Calculated properties

1. Hf3AlBiN2 [P2/m]: r2SCAN crystal density 11.72 g/cm^3, cohesive energy Ec 6.02 eV/atom, total density of states (TDOS) at EF 0.21 per eV per atom
2. Ir₃OsSb₃Te₂S₃ [R3]: r2SCAN+rVV10 crystal density 10.52 g/cm^3, energy above the convex hull of competing phases 100 meV atom⁻¹, cohesive energy Ec 4.88 eV/atom
3. MnHf₃Se₇ [Pnma]: r2SCAN+rVV10 crystal density 7.13 g/cm^3, energy above the convex hull of competing phases 9 meV atom⁻¹, cohesive energy Ec 5.28 eV/atom
4. NaPd₂ [P6₃/mmc]: r2SCAN crystal density 7.34 g/cm^3, cohesive energy Ec 3.24 eV/atom, total density of states (TDOS) at EF 0.758 per eV per atom
5. TiAuGa₂ [P4/mmm]: r2SCAN crystal density 10.04 g/cm^3, energy above the convex hull of competing phases -2 meV atom⁻¹, cohesive energy Ec 3.87 eV/atom, total density of states (TDOS) at EF 0.46 per eV per atom
6. LiB₂₄N₂₄ [P2/m]: r2SCAN+D4 crystal density 2.33 g/cm^3, energy above the convex hull of competing phases 40 meV atom⁻¹, total density of states (TDOS) at EF 0.07 per eV per atom
7. GeS2 [P42/nmc]: r2SCAN+rVV10 crystal density 3.32 g/cm^3, energy above the convex hull of competing phases 24 meV atom⁻¹, cohesive energy Ec 3.78 eV/atom; vs measured: GeS2 (phase not stated): density 3.01 g/cm³, cohesive energy 3.63 eV per atom (heats of formation)
8. Zr [P6/mmm], NSP calculation: r2SCAN crystal density 6.56 g/cm^3, cohesive energy Ec 5.44 eV/atom, total density of states (TDOS) at EF 1.985 per eV per atom; vs measured: Zr (hcp, P63/mmc): density 6506 kg/m³; Zr (hexagonal, P63/mmc): cohesive energy 6.25 eV per atom
9. Fe₉Co₁₇Al₆ [Fm3̄m]: r2SCAN crystal density 7.57 g/cm^3, energy above the convex hull of competing phases -1 meV atom⁻¹, cohesive energy Ec 4.84 eV/atom, total density of states (TDOS) at EF 0.16 per eV per atom
10. Nb₅Sn₄ [I4/m]: LDA crystal density 8.75 g/cm^3, energy above the convex hull of competing phases 161 meV atom⁻¹, total density of states (TDOS) at EF 0.52 per eV per atom
11. ordered KBa₀.₅Ca₀.₅H₃ [P2₁/c]: r2SCAN crystal density 2.12 g/cm^3, cohesive energy Ec 2.41 eV/atom
12. RbInTeSe [R3m]: r2SCAN+rVV10 crystal density 5.31 g/cm^3, energy above the convex hull of competing phases 123 meV atom⁻¹, cohesive energy Ec 3.04 eV/atom
13. Pb4GeS5 [P1], no spin: r2SCAN crystal density 6.71 g/cm^3, cohesive energy Ec 3.54 eV/atom
14. Ti₃Os₄Ge [Im3̄m]: r2SCAN crystal density 14.14 g/cm^3, energy above the convex hull of competing phases 10 meV atom⁻¹, cohesive energy Ec 6.92 eV/atom, total density of states (TDOS) at EF 0.07 per eV per atom
15. Sc₂TiO₅ [C2/c]: r2SCAN crystal density 3.95 g/cm^3, energy above the convex hull of competing phases 31 meV atom⁻¹, cohesive energy Ec 6.99 eV/atom
16. Hf2Ag2N [P-3m1]: r2SCAN crystal density 11.77 g/cm^3, energy above the convex hull of competing phases 125 meV atom⁻¹, cohesive energy Ec 5.35 eV/atom, total density of states (TDOS) at EF 0.82 per eV per atom
17. Hf6Ge7Se7 [I4/mmm]: r2SCAN crystal density 9.12 g/cm^3, energy above the convex hull of competing phases 91 meV atom⁻¹, cohesive energy Ec 5.08 eV/atom, total density of states (TDOS) at EF 0.16 per eV per atom
18. ordered SrSmGa₀.₇₅Al₀.₂₅O₄ [P1̄]: rev-vdW-DF2 crystal density 6.63 g/cm^3, energy above the convex hull of competing phases 25 meV atom⁻¹
19. YIn₃₀MoSe₄₀S₈ [P1]: r2SCAN+rVV10 crystal density 5.83 g/cm^3, energy above the convex hull of competing phases 86 meV atom⁻¹, cohesive energy Ec 3.44 eV/atom
20. Ag₈Mn₇PoF₄₈ [P1]: r2SCAN+U crystal density 4.67 g/cm^3, energy above the convex hull of competing phases 10 meV atom⁻¹
21. Er₃Cu₃AlSi₂ [Cmc2₁]: r2SCAN crystal density 7.86 g/cm^3, energy above the convex hull of competing phases 39 meV atom⁻¹, total density of states (TDOS) at EF 0.27 per eV per atom
22. PbMo₆O₁₂ [I4/m]: HSE06 crystal density 7.28 g/cm^3
23. NaLi10Ca4NbSi4S20 [I222]: r2SCAN+rVV10 crystal density 2.34 g/cm^3, energy above the convex hull of competing phases 20 meV atom⁻¹, cohesive energy Ec 4.32 eV/atom
24. MgTh₂O₄Se [P4/mmm]: r2SCAN crystal density 7.80 g/cm^3, energy above the convex hull of competing phases 295 meV atom⁻¹, cohesive energy Ec 6.67 eV/atom